DFT results

At the CCSD(T)//PBE0-D3(BJ) level, the gas-phase reaction NiCp2 + H2 → NiCpH + CpH (remark: not checked against measurements; a large T1 diagnostic; the program warned about an electronic state) shows a reaction enthalpy ΔHr at T = 298 K of 195.3 kJ mol⁻¹.

According to rev-vdW-DF2, CH3NHC* dissociation to CH2NHC* + H* at the (111) surface of iridium has a C-H separation at the saddle point for the dissociating bond of 1.79 Å, a magnitude of the imaginary frequency at the transition state in the rigid-slab approximation of 534 cm-1, a net charge on the adsorbate at the saddle point (Bader partitioning) of -0.10 e and a ZPVE correction to the forward barrier height of -0.13 eV.

At the r2SCAN + a Boltzmann size-effect model level, delta-Al3Ni2 ((0001) single crystal, transport along [11-20], fully diffuse surface scattering (p = 0)) (remark: not checked against measurements; its bulk resistivity comes from a calculation that missed its lab check) shows a ρ_film (5 nm, 295 K) of 13.4 micro-ohm cm, a ρ_film (10 nm, 295 K) of 9.17 micro-ohm cm and a ρ_film (20 nm, 295 K) of 6.80 micro-ohm cm.

At the RPBE level, Ni substituting for W at the Σ7 (321)[-111] symmetric tilt grain boundary in bcc W (1 Ni per 0.38 nm² of GB, tension ⊥ GB, 0 K, fixed lateral cell, 60-site bicrystal, min. lateral size 5.5 Å, GB–GB distance 13 Å) (remark: not checked against measurements; too small to tell from the scatter between runs) shows a change in peak tensile stress relative to the pristine grain boundary of 1.1 %.

According to ωB97M-V/SMD//B3LYP-D4 with 12 explicit outer waters, the aqueous equilibrium [Sc(NH3)(H2O)7]³⁺ ⇌ [Sc(NH3)(OH)(H2O)4]²⁺ + 2 H2O + H⁺ (remark: this method missed its lab check; the method's mean absolute error on like measurements is 1.6 log units) has an acidity constant pK_a at 25 °C of 2.3 and a standard free energy of reaction (ΔG°_r, 25 °C) of 13.0 kJ mol⁻¹.

According to r2SCAN+rVV10, CHF3 on NH2/NH-covered amorphous Si3N4 (4.3 and 4.3 per nm², respectively) (adsorbed without dissociation, 0.86/nm²) (remark: one small patch, and a learned potential made the glass; the surface is metastable, as it has a lower form) has a surface distortion energy of 0.05 eV, an adsorbate contribution to the deformation energy of 0.02 eV, an interaction term of the adsorption energy, with adsorbate and surface in their deformed geometries of -0.64 eV, a non-local dispersion part of the adsorption energy of -0.19 eV, a ΔZPE of adsorption of 0.02 eV and a highest harmonic vibrational frequency of the adsorbate of 3176 cm-1.

According to r²SCAN, an O atom (bonded to 2 Ga and 2 Zn; to 2 Ga and 1 Zn without the defect; 2.20 Å from the defect) at an O vacancy (charge 0; the missing O was bonded to 2 Ga and 1 Zn; nearest metals Zn at 1.4 Å, Ga at 1.6 Å, Ga at 2.6 Å, Ga at 3.2 Å and Zn at 3.5 Å) in a-InGaZnO4 model prepared by cooling at 3 K/ps (remark: such values missed their lab check; a learned potential made the glass; the sign means little, as η is near 1) has a NQCC C_Q for ¹⁷O of 2.03 MHz and an electric-field-gradient (EFG) asymmetry η of 0.97.

At the CCSD(T)//ωB97X-D3(BJ) level, the gas-phase dissociative electron attachment e⁻ + SiH(NH2) → SiH⁻ + NH2 (remark: not checked against measurements) shows a thermodynamic threshold energy at 0 K of 3.25 eV.

According to HSE06-D3(BJ)//r2SCAN+rVV10 with a ωB97M-V cluster correction, the etch step (*Ge)2(*GeH)GeF + HCl(g) → (*Ge)(*GeH)GeClF + *GeH (HCl breaking the Ge-Ge back bond) on Ge(100)-(2×1):H with one H per dimer atom (simulation box with 1.28 nm² in-plane area) (remark: r2SCAN+rVV10 missed its lab check on barriers) has an activation energy from the adsorbed state of 1.76 eV, a transition-state energy minus the sum of the isolated reactant energies of 1.35 eV, a ΔE‡_rev of 1.45 eV and an overall activation energy (maximum energy increase from any state to any subsequent state) of 1.76 eV.

According to ωB97M-V/C-PCM//B3LYP-D4, Si–C bond scission in Si(CH3)2(OH)-CH3, a molecular model of low-k organosilicate glass, via acidic hydrolysis with H3O⁺ in water (dissociative reaction path, 1 M etchant, 3 added explicit waters) (remark: this method missed its lab check; the change with temperature is unreliable; probably too high, as the hydronium must stay beside the bond) has a log10 of the Eyring rate constant per bond (s⁻¹) at 80 °C and 1 M etchant of -12.2 and a log10 of the Eyring rate constant per bond (s⁻¹) at 160 °C and 1 M etchant of -9.3.

At the ωB97M-V/SMD//B3LYP-D4 with no outer waters level, the reaction of [Co(H2O)6]²⁺ with C2H6O7P2²⁻ in water to give [Co(C2H6O7P2)(H2O)4] and 2 H2O (ligand, in any protonation state: 1-hydroxyethane-1,1-diphosphonate) (remark: this method missed its lab check; the method's mean absolute error on like measurements is 8.1 log units) shows a log10 K_assoc at T = 25 °C of 13.8 and a standard free energy of reaction (ΔG°_r, 25 °C) of -79.0 kJ mol⁻¹.

According to HSE, a Mg-on-Ti substitution in anatase (titanium dioxide) (charge -1, spin 1/2, about C2v symmetry, nucleus: Mg with 6 O at 2.01 to 2.18 Å, part of the defect, 2.18 Å from the atom with the most spin) (remark: this charge is never the stable one; the isotropic part lacks core polarization) has a ²⁵Mg A-tensor eigenvalue closest to zero of 0.96 MHz, a principal value of A(²⁵Mg) with the second-largest magnitude of 1.73 MHz and a ²⁵Mg HFC principal component Aii (largest in magnitude) of 1.76 MHz.